Compound; Symmetry; Case; Theory; Remark; Result
single H trapped at an O vacancy in amorphous In–Zn–O with an In:Zn cation ratio of 1:3; -; H bound to Zn/In at 1.64/1.95 Å, q = +1, no O closer to H than the one at 2.73 Å; r2SCAN meta-GGA; "a learned potential made the glass; this method's wavenumbers just missed their lab check"; "wavenumber of the stiffest harmonic H mode 1687 1/cm; q_Bader(H) -0.46 e"
N substituting for O at the 180° domain wall on (100) in ferroelectric orthorhombic (Pca2_1) Hf0.5Zr0.5O2; -; DW with no tetragonal-mode reversal or polar-layer shift, alternating (001) cation planes, charge state -1, 3-coordinate O site at (0.25, 0.75, 0.25) of the nonpolar parent, 51 Å² of DW per defect, DW migration with O kept inside its cation tetrahedron; r²SCAN+rVV10; "not checked against measurements; the fixed cell favours places midway through a step; depends on the cell's width; uncorrected for its images' field, which can attract the wall"; "energy barrier for the domain wall to step through the defect in the easier direction 0.220 eV; migration barrier for the domain-wall step through the defect, harder direction 0.339 eV; maximum cumulative energy rise as the domain wall passes the defect, easier direction 0.364 eV; maximum cumulative energy rise as the domain wall passes the defect, harder direction 0.404 eV"
Σ41 (443)[1-10] symmetric tilt grain boundary in CsCl-type RuAl; -; -; DFT (PBEsol); not checked against measurements; excess energy of the grain boundary per unit area 1.496 J/m2
CaF2; Fm-3m; Li on Ca's site; DD-RSH-CAM; this charge state isn't settled; "closest lithium–fluorine distance, charge state +2 1.87 Å; off-center distance of the Li dopant, charge state +2 0.96 Å"
the gas-phase reaction Ti(OEt)4 + H2 → TiH(OEt)3 + EtOH; -; -; transition-state theory on ωB97M-V//PBE0-D3(BJ); not checked against measurements; "log10 of the reaction frequency per molecule (s⁻¹) in 100 Pa of co-reactant at 200 °C -12.3; log10 of the reaction frequency per molecule (s⁻¹) in 100 Pa of co-reactant at 300 °C -9.5; log10 of the reaction frequency per molecule (s⁻¹) in 100 Pa of co-reactant at 400 °C -7.6"
amorphous Al2O3 with 7.2 OH per nm²; -; "MoO2Cl2 adsorbed on a full inhibitor layer of pivalic acid (bound by tBuCOOH + OH* → C5H9O2* + H2O; 3.6 per nm²), less one molecule per cell,, 1.11 nm² cell"; rev-vdW-DF2//r²SCAN+rVV10; "not checked against measurements; one patch of a glass that a learned potential made; the slab has a lower form"; energy change on adsorption of the intact molecule (negative if bound) -0.86 eV
H loss from C6H6* to give H* and cyclic CCHCHCHCHCH* on Ru(10-15); -; -; r²SCAN+rVV10//rev-vdW-DF2; the same calculation in rev-vdW-DF2 missed its lab check; "Ea from the adsorbed reactant 0.34 eV; apparent activation energy relative to the gas-phase reactant -2.54 eV"
InGaZnO4; P2/m; vanadium-on-gallium substitution, ordered-cation model, N↑ − N↓ equivalent to 0 μB at q = +2 and 1 μB at q = +1; HISS + one-dimensional multiphonon theory with HSE06 coupling; "from an extrapolated curve; other routes probably dominate; such values missed their lab check badly, and real capture can be far faster"; σn (direct multiphonon, 300 K, q = +2) 9.9e-21 cm²
the reaction SiHI3* → SiI3* + H* on Si-terminated tetragonal WSi2(112); -; -; rev-vdW-DF2; "this method missed its lab check; further bonds break past the saddle"; apparent activation energy relative to the gas-phase reactant -0.55 eV
tetragonal (P42/nmc) ZrO2 with Bi on 6.25% of the cation sites and compensating vacancies on 1.56% of the O sites; -; stress-free, one quasi-random Zr30Bi2O63 cell; r²SCAN+rVV10; not checked against measurements; "shortest pseudocubic lattice parameter 5.105 Å; length of the middle pseudocubic axis 5.108 Å; longest pseudocubic lattice parameter 5.223 Å"
amorphous mixed oxide of indium, gallium and zinc in the atomic proportions 1:3:6; -; "In atom (neighbours O at 2.03, 2.14, 2.34 and 2.59 Å; H at 1.73 Å; nearest metal Zn at 3.16 Å; 1.73 Å from the defect) at an O vacancy holding one H (charge -1; as H on metal; the missing O was bonded to 1 In and 2 Zn; nearest metals Zn at 1.8 Å, In at 2.1 Å, Zn at 2.8 Å, Zn at 2.8 Å and Zn at 3.0 Å)"; r2SCAN meta-GGA; "such values missed their lab check, which had only other elements; a learned potential made the glass; it may ionize in a larger cell; metals trap two of the electrons, and in HSE06 such forms are almost never as stable as charge +1"; "¹¹⁵In quadrupolar coupling constant C_Q -537 MHz; EFG asymmetry parameter η 0.50"
WC; P-6m2; neutral W vacancy; optB86b-vdW on r²SCAN geometries; not checked against measurements; E_form vs. elemental bulk W 6.54 eV
w-AlN:Sc with Sc at 8.33% of cation sites; -; (0001) monodomain film, in-plane biaxial strain +3%, a single quasi-random Al44Sc4N48 configuration; r2SCAN meta-GGA; not checked against measurements; clamped-film piezoelectric coefficient d33,f along the film normal 9.79 pm/V
the gas-phase reaction Ru(CH2CHCH2)2(cod) → RuH(CH2CHCH2)(cod) + CH2CCH2; -; cod: 1,5-cyclooctadiene; PBE0-D3(BJ)//ωB97M-V; "the same calculation in ωB97M-V missed its lab check on main-group barriers; the saddle lies below the separated products; a bond opens before this saddle, over an unknown barrier"; activation enthalpy ΔH‡ at 298 K, one step 136.6 kJ mol⁻¹
(2×1) Si(100) with one fluorine atom chemisorbed on each atom of the surface dimers; -; "etch step (*Si)2SiF2 + H2O(g) → (*Si)SiF2(OH) + *SiH (H2O breaking the Si-Si back bond; once the site has reacted with 1 F2), simulation box with 1.18 nm² in-plane area"; transition-state theory on rev-vdW-DF2//r²SCAN+rVV10; r2SCAN+rVV10 missed its lab check on barriers; "log10 reaction rate (s⁻¹ per free site, from gas, 1 Torr, 25 °C) -7.7; log10 reaction rate (s⁻¹ per free site, from gas, 1 Torr, 250 °C) -3.7; log10 reaction rate (s⁻¹ per free site, from gas, 1 Torr, 600 °C) -1.5; log10 of the forward rate constant (s⁻¹) at 25 °C, starting from the adsorbed reactant -4.7; log10 of the forward rate constant (s⁻¹) at 250 °C, starting from the adsorbed reactant 2.2; log10 of the forward rate constant (s⁻¹) at 600 °C, starting from the adsorbed reactant 5.9"
α-cristobalite SiO2(101) slab bearing 4.9 single silanols (≡Si-OH) per square nanometer of surface; -; "gain peak (mostly the C-O stretch of CO bonded to Mo; the 4th highest in wavenumber of 4 such) in the infrared difference spectrum (after less before, reacting groups only, field normal to the surface, 20 cm-1 line width) of the step Mo(CO)6 → Mo(CO)5* + CO, computational cell 1.6 nm² in area"; r²SCAN+rVV10; "not checked against measurements; the product may have lower forms"; IR intensity increase ΔI per cell, as one line of the same peak height 86 km/mol
coherent interface of Rh(111) with Ru(0001); -; 1:1 coincidence cell, rotation angle 0°, Ru strained by -0.6% and -0.6%; r2SCAN meta-GGA; an idealized interface; minimum interfacial Rh-Ru distance 2.66 Å
wurtzite-type AlN with lithium substituted on 4.17% and tantalum on 4.17% of the cation sites; -; fully relaxed Al44Li2Ta2N48 supercell, one special quasi-random structure; r²SCAN+rVV10; -; longitudinal acoustic velocity along c (open circuit) 9.94 km/s
Si (Fd-3m) with Ge on 0.463% of the Si sites (2.3×10²⁰ cm⁻³); -; periodic array of neutral dopants, at the undoped r2SCAN lattice, no spin-orbit coupling; TASK on r²SCAN geometries; "not checked against measurements; the relaxation didn't fully converge"; "CB group velocity divided by that of the pristine host, corrected for supercell folding and taken at the level one electron per impurity atom would reach 1; retained spectral weight (unfolded conduction band, at the level for 1 electron/dopant) 100 %; Ge character of the CB (at EF for 1 e⁻ per dopant) 0.6 %; pre-doping CB weight on the replaced atom at EF for 1 e⁻ per dopant 0.5 %"
reaction of the HF2⁻ anion with Si(OH)3–OSiH3 (model compound for SiO2) that cleaves the Si–O linkage in water; -; 1 further explicit water, etchant at 1 mol/L, associative path; LC-ωPBE-D3(BJ)/SMD//B3LYP-D4; "this method missed its lab check; with so few waters the separated reactants lie too high, so the etchant seems too reactive"; "largest free energy barrier at 25 °C measured from the reactants or any preceding minimum 46.6 kJ mol⁻¹; per-bond log10 TST rate (rate in s⁻¹) for 1 M etchant at T = 25 °C 4.6"
adsorbate-free Rh(111); -; "surface Rh atom (bonded to 9 Rh, and to F of the adsorbate; 0.1 Å above the adsorbate-free surface's top heavy atom; one of 3 alike) beside intact adsorbed TiF4, adsorption density 1.01 nm⁻²"; RPBE ΔSCF on r²SCAN+rVV10 geometries; its lab check passed, but had no case like this; "Rh 3d5/2 core-level binding energy relative to EF (calibrated against one experimental peak) 306.94 eV; XPS chemical shift of Rh 3d5/2 from the substrate component -0.28 eV"
C2H2 on hydroxylated monoclinic HfO2(-111) with 2.3 terminal and 2.3 bridging OH per nm²; -; associative (non-dissociative) adsorption at 0.76 nm⁻²; HSE06-D3//r²SCAN+rVV10; "not checked against measurements; a bond of the surface opens"; E_ads (negative for stable adsorption) -0.83 eV
InN; P63mc; I2 stacking fault on (0001), under 3% compressive strain along the plane's normal, counting the work against that constant stress; r2SCAN meta-GGA; not checked against measurements; fault energy per unit area 118 mJ/m²
isolated slab with 5 metal-atom layers built from bulk P42/nmc Hf0.5Zr0.5O2 in the (101) orientation; -; indexed on a 3.6 × 3.6 × 5.2 Å cell, Hf and Zr in alternate planes, in-plane lattice relaxed, with areas as cut, bare; r²SCAN+rVV10; "not checked against measurements; the k-mesh can miss a band edge"; "ionisation potential referenced to the higher of the two faces' vacuum levels 7.46 eV; ionisation energy on the lower-vacuum-level side 7.32 eV; electron affinity (EA) at the higher-vacuum-level face 3.00 eV; electron affinity of the surface with the lower vacuum level 2.87 eV; computed band gap (counting any surface states) 4.46 eV"